{"compound": "isolated neutral F–Kr atom pair", "system": "spin treatment: unrestricted, state: lowest found", "method": "scalar-relativistic r²SCAN", "net unpaired electron count at an internuclear distance of 0.15 Å": 3, "net unpaired electron count at an internuclear distance of 0.2 Å": 3, "net unpaired electron count at an internuclear distance of 0.25 Å": 1, "net unpaired electron count at an internuclear distance of 0.3 Å": 1, "net unpaired electron count at an internuclear distance of 0.35 Å": 1, "net unpaired electron count at an internuclear distance of 0.4 Å": 1}
{"compound": "ferroelectric t-BaTiO3(001) (P4mm) between (001)-oriented palladium plates with no voltage across them", "system": "17 cation planes thick, ending in BaO, fcc Pd strained to fit the film, abrupt single-domain model, planes counted from the interface that the polarization points away from", "method": "r²SCAN+rVV10", "remark": "not checked against measurements", "electronic density of states D(E_F) in cation layer 7 [per eV per cation]": 9.4e-07, "electronic density of states D(E_F) in cation layer 8 [per eV per cation]": 6.5e-06, "electronic density of states D(E_F) in cation layer 9 [per eV per cation]": 7e-08, "electronic density of states D(E_F) in cation layer 10 [per eV per cation]": 3.6e-06, "electronic density of states D(E_F) in cation layer 11 [per eV per cation]": 8.1e-08, "electronic density of states D(E_F) in cation layer 12 [per eV per cation]": 4.2e-05}